{"formula": "isolated Sr⁰–Y⁰ atom pair", "case": "lowest-lying state found, measured from the free-atom dissociation limit", "xc": "scalar-relativistic MP2", "remark": "not checked against measurements", "potential energy of interaction with the atoms 1.6 Å apart [eV]": 22.85, "potential energy of interaction with the atoms 1.8 Å apart [eV]": 11.56, "potential energy of interaction with the atoms 3 Å apart [eV]": 0.410}
{"formula": "isolated Tc⁰–Ba⁰ atom pair", "case": "lowest-lying state found, measured from the free-atom dissociation limit", "xc": "scalar-relativistic CCSD(T)", "remark": "not checked against measurements; less sure, as one determinant describes the pair poorly", "potential energy of interaction with the atoms 0.6 Å apart [eV]": 1880.8, "potential energy of interaction with the atoms 2 Å apart [eV]": 1.109, "potential energy of interaction with the atoms 2.2 Å apart [eV]": -0.345}
{"formula": "an isolated pair of neutral Nb and Ta atoms", "case": "lowest electronic state found, relative to the separate atoms", "xc": "scalar-relativistic Hartree-Fock", "remark": "not checked against measurements", "potential energy of interaction with the atoms 0.35 Å apart [eV]": 10051.0, "potential energy of interaction with the atoms 0.4 Å apart [eV]": 6894.7, "potential energy of interaction with the atoms 0.45 Å apart [eV]": 4837.2, "potential energy of interaction with the atoms 0.5 Å apart [eV]": 3406.8, "potential energy of interaction with the atoms 0.6 Å apart [eV]": 1786.3, "potential energy of interaction with the atoms 0.7 Å apart [eV]": 1016.0}
{"formula": "isolated neutral Hg–Hg atom pair", "case": "lowest-lying state found, measured from the free-atom dissociation limit", "xc": "scalar-relativistic r2SCAN", "remark": "not checked against measurements", "potential energy of interaction with the atoms 1.6 Å apart [eV]": 33.34, "potential energy of interaction with the atoms 1.8 Å apart [eV]": 14.39, "potential energy of interaction with the atoms 2 Å apart [eV]": 6.110, "potential energy of interaction with the atoms 2.2 Å apart [eV]": 2.520, "potential energy of interaction with the atoms 2.4 Å apart [eV]": 0.979, "potential energy of interaction with the atoms 2.6 Å apart [eV]": 0.327}
{"formula": "isolated He⁰–Cd⁰ atom pair", "case": "lowest-lying state found, measured from the free-atom dissociation limit", "xc": "scalar-relativistic ωB97M-V", "remark": "not checked against measurements", "potential energy of interaction with the atoms 0.07 Å apart [eV]": 11192.5, "potential energy of interaction with the atoms 0.1 Å apart [eV]": 6494.6, "potential energy of interaction with the atoms 0.125 Å apart [eV]": 4480.3, "potential energy of interaction with the atoms 0.15 Å apart [eV]": 3254.8, "potential energy of interaction with the atoms 0.2 Å apart [eV]": 1927.3, "potential energy of interaction with the atoms 0.25 Å apart [eV]": 1253.6}
{"formula": "isolated F⁰–Te⁰ atom pair", "case": "lowest-lying state found, measured from the free-atom dissociation limit", "xc": "scalar-relativistic Hartree-Fock", "remark": "not checked against measurements", "potential energy of interaction with the atoms 0.2 Å apart [eV]": 8557.5, "potential energy of interaction with the atoms 0.25 Å apart [eV]": 5270.7, "potential energy of interaction with the atoms 0.3 Å apart [eV]": 3477.1, "potential energy of interaction with the atoms 0.35 Å apart [eV]": 2426.1, "potential energy of interaction with the atoms 0.4 Å apart [eV]": 1744.9, "potential energy of interaction with the atoms 0.45 Å apart [eV]": 1267.4}
{"formula": "isolated F⁰–Co⁰ atom pair", "case": "lowest-lying state found, measured from the free-atom dissociation limit", "xc": "scalar-relativistic ωB97M-V", "remark": "not checked against measurements", "potential energy of interaction with the atoms 0.4 Å apart [eV]": 952.7, "potential energy of interaction with the atoms 0.45 Å apart [eV]": 659.6, "potential energy of interaction with the atoms 0.5 Å apart [eV]": 464.9, "potential energy of interaction with the atoms 0.6 Å apart [eV]": 245.4, "potential energy of interaction with the atoms 0.7 Å apart [eV]": 139.6, "potential energy of interaction with the atoms 0.8 Å apart [eV]": 83.08}
{"formula": "isolated He⁰–Ga⁰ atom pair", "case": "lowest-lying state found, measured from the free-atom dissociation limit", "xc": "scalar-relativistic ωB97M-V", "remark": "not checked against measurements", "potential energy of interaction with the atoms 1.3 Å apart [eV]": 4.036, "potential energy of interaction with the atoms 1.4 Å apart [eV]": 2.852, "potential energy of interaction with the atoms 1.5 Å apart [eV]": 2.048, "potential energy of interaction with the atoms 1.6 Å apart [eV]": 1.487, "potential energy of interaction with the atoms 1.8 Å apart [eV]": 0.792, "potential energy of interaction with the atoms 2 Å apart [eV]": 0.417}
{"formula": "isolated Si⁰–Cl⁰ atom pair", "case": "lowest-lying state found, measured from the free-atom dissociation limit", "xc": "scalar-relativistic MP2", "remark": "not checked against measurements", "potential energy of interaction with the atoms 0.4 Å apart [eV]": 1150.9, "potential energy of interaction with the atoms 0.45 Å apart [eV]": 835.5, "potential energy of interaction with the atoms 0.5 Å apart [eV]": 616.9, "potential energy of interaction with the atoms 0.6 Å apart [eV]": 357.9, "potential energy of interaction with the atoms 0.7 Å apart [eV]": 224.2, "potential energy of interaction with the atoms 0.8 Å apart [eV]": 148.9}
{"formula": "isolated Cu⁰–Ag⁰ atom pair", "case": "lowest-lying state found, measured from the free-atom dissociation limit", "xc": "scalar-relativistic ωB97M-V", "remark": "not checked against measurements", "potential energy of interaction with the atoms 0.7 Å apart [eV]": 609.6, "potential energy of interaction with the atoms 0.8 Å apart [eV]": 365.9, "potential energy of interaction with the atoms 0.9 Å apart [eV]": 228.8, "potential energy of interaction with the atoms 1 Å apart [eV]": 145.4, "potential energy of interaction with the atoms 1.1 Å apart [eV]": 92.89, "potential energy of interaction with the atoms 1.2 Å apart [eV]": 59.28}
{"formula": "isolated Ca⁰–Ni⁰ atom pair", "case": "lowest-lying state found, measured from the free-atom dissociation limit", "xc": "scalar-relativistic MP2", "remark": "not checked against measurements; far from CCSD(T), as second order isn't enough", "potential energy of interaction with the atoms 1.2 Å apart [eV]": 19.77, "potential energy of interaction with the atoms 1.3 Å apart [eV]": 9.862, "potential energy of interaction with the atoms 1.4 Å apart [eV]": 3.897, "potential energy of interaction with the atoms 1.5 Å apart [eV]": 0.471, "potential energy of interaction with the atoms 1.6 Å apart [eV]": -1.394, "potential energy of interaction with the atoms 1.8 Å apart [eV]": -2.846}
{"formula": "isolated Zr⁰–Ru⁰ atom pair", "case": "lowest-lying state found, measured from the free-atom dissociation limit", "xc": "scalar-relativistic Hartree-Fock", "remark": "not checked against measurements", "potential energy of interaction with the atoms 0.7 Å apart [eV]": 865.1, "potential energy of interaction with the atoms 0.8 Å apart [eV]": 520.7, "potential energy of interaction with the atoms 0.9 Å apart [eV]": 308.5, "potential energy of interaction with the atoms 1 Å apart [eV]": 183.1, "potential energy of interaction with the atoms 1.1 Å apart [eV]": 109.6, "potential energy of interaction with the atoms 1.2 Å apart [eV]": 65.34}
{"formula": "isolated Y⁰–I⁰ atom pair", "case": "lowest-lying state found, measured from the free-atom dissociation limit", "xc": "scalar-relativistic CCSD(T)", "remark": "not checked against measurements", "potential energy of interaction with the atoms 0.9 Å apart [eV]": 395.3, "potential energy of interaction with the atoms 1 Å apart [eV]": 263.6, "potential energy of interaction with the atoms 1.1 Å apart [eV]": 181.2, "potential energy of interaction with the atoms 1.2 Å apart [eV]": 126.1, "potential energy of interaction with the atoms 1.5 Å apart [eV]": 43.57, "potential energy of interaction with the atoms 1.6 Å apart [eV]": 29.82}
{"formula": "isolated O⁰–In⁰ atom pair", "case": "lowest-lying state found, measured from the free-atom dissociation limit", "xc": "scalar-relativistic ωB97M-V", "remark": "not checked against measurements", "potential energy of interaction with the atoms 1.8 Å apart [eV]": -3.303}
{"formula": "an isolated pair of neutral Zn and Bi atoms", "case": "lowest electronic state found, relative to the separate atoms", "xc": "scalar-relativistic CCSD(T)", "remark": "not checked against measurements; lacks spin-orbit coupling, which matters here", "potential energy of interaction with the atoms 1.8 Å apart [eV]": 6.291, "potential energy of interaction with the atoms 2 Å apart [eV]": 2.574, "potential energy of interaction with the atoms 2.2 Å apart [eV]": 1.048, "potential energy of interaction with the atoms 2.4 Å apart [eV]": 0.475, "potential energy of interaction with the atoms 2.6 Å apart [eV]": 0.104, "potential energy of interaction with the atoms 2.8 Å apart [eV]": -0.023}
{"formula": "isolated Ag⁰–Ta⁰ atom pair", "case": "lowest-lying state found, measured from the free-atom dissociation limit", "xc": "scalar-relativistic CCSD(T)", "remark": "not checked against measurements; lacks spin-orbit coupling, which matters here", "potential energy of interaction with the atoms 1.8 Å apart [eV]": 6.375, "potential energy of interaction with the atoms 2 Å apart [eV]": 2.005, "potential energy of interaction with the atoms 2.2 Å apart [eV]": -0.123, "potential energy of interaction with the atoms 2.4 Å apart [eV]": -0.967}